Al4CO4 (110) (Cmc21) with an Al (111) (Fm-3m) overlayer | r2SCAN+rVV10 (remark: this method failed a lab check: work of separation) | work of separation 0.938 J/m2
ZnGeO3 (0001) (R-3) with a ZrSi2 (010) (Cmcm) overlayer | r2SCAN+rVV10 (remark: this method failed a lab check: work of separation) | work of separation 1.72 J/m2
Sb2Te2Se (0001) (R-3m) with a Pr2O2Se (0001) (P-3m1) overlayer | r2SCAN+rVV10 | work of separation 0.455 J/m2 | shortest film–substrate distance 3.48 angstrom | interface dipole potential step ΔV -0.132 eV
Rh (110) (Fm-3m) with a Sn (110) (I41/amd) overlayer, fit 2 | r2SCAN+rVV10 | work of separation 3.93 J/m2 | shortest film–substrate distance 2.58 angstrom | contact potential difference Φ(Sn) − Φ(Rh) -0.0330 eV
CaCrO4 (100) (I41/amd) with a GaS (0001) (P63/mmc) overlayer | r2SCAN+rVV10 | work of separation 0.285 J/m2 | shortest film–substrate distance 2.97 angstrom | interface dipole potential step ΔV -0.0642 eV
HfS2 (0001) (P-3m1) with a CaIr2P2 (10-10) (P3221) overlayer | r2SCAN+rVV10 | work of separation 1.02 J/m2 | shortest film–substrate distance 2.47 angstrom | interface dipole potential step ΔV -1.64 eV
AlInAs2 (100) (P-4m2) [zincblende (110)] with a TiO2 (110) (P42/mnm) overlayer | r2SCAN+rVV10 | work of separation 0.644 J/m2 | shortest film–substrate distance 1.79 angstrom | interface dipole potential step ΔV 0.129 eV
MgAl2O4 (110) (Fd-3m) with an YScO3 (001) (Pnma) overlayer | r2SCAN+rVV10 | work of separation 2.63 J/m2 | shortest film–substrate distance 1.77 angstrom | interface dipole potential step ΔV -0.766 eV
CuInS2 (110) (I-42d) with an InS (100) (Pnnm) overlayer | r2SCAN+rVV10 | work of separation 0.482 J/m2 | shortest film–substrate distance 2.26 angstrom | interface dipole potential step ΔV 0.344 eV
Cd (0001) coating on corundum-structured Al2O3 (01−12) | r2SCAN+rVV10 (remark: this method failed a lab check: a work of adhesion's change between two substrates) | work of separation 0.670 J/m2 | work of adhesion (capped at twice the metal surface energy) 0.669 J/m2 | θc 62.9 degrees
Fm-3m Ag(100) on C2 Ni5Ge3(100) | r2SCAN+rVV10 | work of separation 2.42 J/m2 | shortest film–substrate distance 2.44 angstrom | contact potential difference Φ(Ag) − Φ(Ni5Ge3) -0.502 eV
PtS2 (0001) (P-3m1) with an Ag2SeO4 (001) (Fddd) overlayer | r2SCAN+rVV10 | work of separation 0.519 J/m2 | shortest film–substrate distance 2.68 angstrom | interface dipole potential step ΔV 0.795 eV
W2C (101) (Pbcn) with a PtTe (0001) (R-3m) overlayer | r2SCAN+rVV10 | work of separation 2.24 J/m2 | shortest film–substrate distance 2.65 angstrom | contact potential difference Φ(PtTe) − Φ(W2C) 0.541 eV
Ru (10-11) (P63/mmc) with a Cu (100) (Fm-3m) overlayer, fit 3 | r2SCAN+rVV10 | work of separation 4.26 J/m2 | shortest film–substrate distance 2.47 angstrom | contact potential difference Φ(Cu) − Φ(Ru) -0.458 eV
Ta (110) (Im-3m) with a La (0001) (P63/mmc) overlayer | r2SCAN+rVV10 | work of separation 2.84 J/m2 | shortest film–substrate distance 2.92 angstrom | contact potential difference Φ(La) − Φ(Ta) -1.59 eV
ErAs (100) (Fm-3m) with a HfN (100) (Fm-3m) overlayer | r2SCAN+rVV10 | work of separation 1.31 J/m2 | shortest film–substrate distance 2.82 angstrom | contact potential difference Φ(HfN) − Φ(ErAs) -1.91 eV
Rh (111) coating on CaF2 (111) | r2SCAN+rVV10 (remark: this method failed a lab check: a work of adhesion's change between two substrates) | work of separation 0.570 J/m2 | work of adhesion (capped at twice the metal surface energy) 0.568 J/m2 | θc 142 degrees
YNiBi (110) (F-43m) with a HoHg (110) (Pm-3m) overlayer | r2SCAN+rVV10 (remark: this method failed a lab check: work of separation) | work of separation 1.99 J/m2
InGaO3 (0001) (P63/mmc) with a GaN (111)A (F-43m) overlayer, fit 2 | r2SCAN+rVV10 | work of separation 2.63 J/m2 | shortest film–substrate distance 1.78 angstrom | interface dipole potential step ΔV -0.238 eV
Mo (100) (Im-3m) with a Nb3S4 (10-10) (P63/m) overlayer | r2SCAN+rVV10 | work of separation 2.55 J/m2 | shortest film–substrate distance 2.31 angstrom | contact potential difference Φ(Nb3S4) − Φ(Mo) 1.14 eV
Bi12GeO20 (100) (I23) with an Ag (111) (Fm-3m) overlayer, fit 3 | r2SCAN+rVV10 (remark: this method failed a lab check: work of separation) | work of separation 0.704 J/m2
TiN (100) (Fm-3m) with a NdZn (110) (Pm-3m) overlayer, fit 2 | r2SCAN+rVV10 | work of separation 1.80 J/m2 | shortest film–substrate distance 2.13 angstrom | contact potential difference Φ(NdZn) − Φ(TiN) 0.584 eV
Pmn21 Cu3AsS4(110) on Pmc21 AlGaN2(010) [wurtzite (10-10)] | r2SCAN+rVV10 | work of separation 0.798 J/m2 | shortest film–substrate distance 1.94 angstrom | interface dipole potential step ΔV 0.0643 eV
Pnnm InS(101) on 6H SiC(0001)B | r2SCAN+rVV10 | work of separation 2.20 J/m2 | shortest film–substrate distance 1.85 angstrom | interface dipole potential step ΔV -0.920 eV
Y3GaO6 (110) (Cmc21) with a Cu (100) (Fm-3m) overlayer | r2SCAN+rVV10 (remark: this method failed a lab check: work of separation) | work of separation 0.978 J/m2
Cu (001) coating on NaTaO3 (120) | r2SCAN+rVV10 (remark: this method failed a lab check: a work of adhesion's change between two substrates) | work of separation 0.780 J/m2 | work of adhesion (capped at twice the metal surface energy) 0.783 J/m2 | θc 128 degrees
KZnF3 (110) (Pm-3m) with a BaZnF4 (010) (Cmc21) overlayer | r2SCAN+rVV10 | work of separation 0.653 J/m2 | shortest film–substrate distance 2.60 angstrom | interface dipole potential step ΔV -0.115 eV
HoTl (110) (Pm-3m) with an YSi (001) (Cmcm) overlayer | r2SCAN+rVV10 | work of separation 1.97 J/m2 | shortest film–substrate distance 2.75 angstrom | contact potential difference Φ(YSi) − Φ(HoTl) -0.530 eV
SrTiN2 (001) (P4/nmm) with an InSbS3 (001) (Pnma) overlayer | r2SCAN+rVV10 | work of separation 0.385 J/m2 | shortest film–substrate distance 2.89 angstrom | interface dipole potential step ΔV 1.42 eV
PbI2 (0001) (P63mc) [4H polytype] with an Au (111) (Fm-3m) overlayer | r2SCAN+rVV10 (remark: this method failed a lab check: work of separation) | work of separation 0.426 J/m2
CaCrO4 (100) (I41/amd) with a Sb2Te3 (0001) (R-3m) overlayer | r2SCAN+rVV10 | work of separation 0.305 J/m2 | shortest film–substrate distance 3.08 angstrom | interface dipole potential step ΔV -0.576 eV
Fm-3m Au(111) on Pnma LaFeO3(110) | r2SCAN+rVV10 (remark: this method failed a lab check: work of separation) | work of separation 0.626 J/m2